Simulation summary

| compound | symmetry | system | experiment | method | shear elastic modulus [GPa] | Young's modulus E [GPa] |
|---|---|---|---|---|---|---|
| Y3NiGa10 | Pmmm | - | - | DFT-r2SCAN | 55 | 137 |
| rh-indium oxide | - | - | In2O3 (phase not stated): Young's modulus = 160.03 GPa (film, 298 K, crystallised by plasma bombardment at -800 V bias, on glass, 30 nm indentation depth, nanoindentation) | DFT-r2SCAN | 68 | 182 |
| fergusonite lanthanum niobate | - | - | - | DFT-r2SCAN | 39 | 104 |
| LaPd3Se4 | Pm-3n | - | - | DFT-r2SCAN | 28 | 75 |
| Bi$_2$Sr | C2/m, #12 | - | - | r2SCAN+rVV10 | 14 | 37 |
| monoclinic YAM | - | - | - | DFT-r2SCAN | 70 | 181 |
| HfSrLi$_2$F$_8$ | I-4, #82 | NSP calculation | - | r2SCAN+U | 28.6 | 76.2 |
| Bi$_5$CsS$_8$ | C2/m, #12 | - | - | r2SCAN+rVV10 | 16 | 41 |
| xenotime erbium phosphate | - | - | - | DFT-r2SCAN | 73 | 191 |
| Al$_4$B$_6$O$_{15}$ | R3, #146 | - | - | DFT-r2SCAN | 80 | 195 |
| Cu11V6O26 | P-1 | - | - | r2SCAN+U | 43 | 110 |
| Fe$_4$Zr$_3$Si$_4$ | Immm, #71 | - | - | DFT-r2SCAN | 96 | 238 |
| Ta5N6 | P63/mcm | - | - | DFT-r2SCAN | 178.6 | 449 |
| Sn$_2$Ru | I4/mcm, #140 | - | - | r2SCAN+rVV10 | 72 | 185 |
| Th3UN6 | R-3 | - | - | DFT-r2SCAN | 61 | 163 |
| AlFe$_4$ | I4/m, #87 | - | - | DFT-r2SCAN | 74 | 191 |
| Mn$_3$Ni$_2$O$_8$ | R-3m, #166 | - | - | r2SCAN+U | 72 | 180 |
| NbNi5Cu2 | I4/mmm | - | - | DFT-r2SCAN | 85 | 225 |
| Cr$_4$InLiS$_8$ | F-43m, #216 | - | - | DFT-r2SCAN | 35 | 92 |
| Cd$_2$HgMgS$_4$ | I-42m, #121 | - | - | r2SCAN+rVV10 | 16 | 45 |
| Mo$_2$ScRbO$_8$ | P-3m1, #164 | - | - | r2SCAN+rVV10 | 21 | 53 |
| NiMoB$_2$ | Pnma, #62 | - | - | DFT-r2SCAN | 161 | 405 |
| ordered W$_{0.75}$Mo$_{0.25}$ | Fm-3m, #225 | - | - | DFT-r2SCAN | 153 | 395 |
| AlCr$_3$C$_2$ MAX phase | - | - | - | DFT-PBEsol | 126 | 316 |
| Hf3TiN4 | R-3m | - | - | DFT-r2SCAN | 175 | 433 |
| AlTc$_2$ | I4/mmm, #139 | - | - | DFT-PBEsol | 133 | 337 |
| Y$_5$N$_4$ | P-3m1, #164 | - | - | DFT-r2SCAN | 65 | 166 |
| Al$_3$Co$_2$ | P-3m1, #164 | - | - | DFT-r2SCAN | 89 | 217 |
| Hf$_3$Sb | I-4, #82 | - | - | DFT-r2SCAN | 56 | 147 |
| NaMgAs | P4/nmm | - | - | DFT-r2SCAN | 23 | 57 |
| W6Fe6C | Fd-3m | - | - | DFT-r2SCAN | 134 | 345 |
| Ta$_4$Au$_2$O$_{11}$ | Cc, #9 | - | - | DFT-r2SCAN | 57 | 152 |